First-principles data

DFT-LDA gives the (010) surface of Sc3As2S (Immm) (8.0 Å film) an electronic DOS in a window of about ±0.2 eV centered on the Fermi energy of 0.302 states/eV per atom.